{"formula": "ZrC", "sg": "Fm-3m, No. 225", "case": "solute Pd atoms, chemical potentials bounded by the elemental phases or spontaneous vacancy formation, competing compounds not considered", "xc": "RPBE on r2SCAN geometries", "remark": "the same calculation in r2SCAN missed its lab check", "Zr-rich equilibrium activation enthalpy of diffusion via V_C, with its most stable site as the zero of energy [eV]": 2.76, "equilibrium activation energy Q for diffusion via C vacancies in the C-rich limit, measured from its lowest-energy site [eV]": 3.64}